{"compound": "Ti₂TaNbN₄", "space_group": "P3m1", "method": "WC", "mean density of states in a window of roughly ±0.2 eV centred on EF [states/eV per atom]": 0.417}
{"compound": "rhombohedral bismuth selenide", "space_group": "R3̄m", "system": "uniaxial strain ∥ [112̄0]: -1.2%", "experiment": "unstrained Bi2Se3 (tetradymite, R-3m): band gap = 0.27 eV (298 K)", "method": "r²SCAN+D3(BJ)", "computed VBM–CBM gap [eV]": 0.66}